Calculated properties

| Crystal | Symmetry | Theory | Lowest optical phonon frequency at Γ (imaginary shown as negative) [cm-1] |
|---|---|---|---|
| tetragonal Co₂AgCu | #99 | EAM (force field) | 96.25 |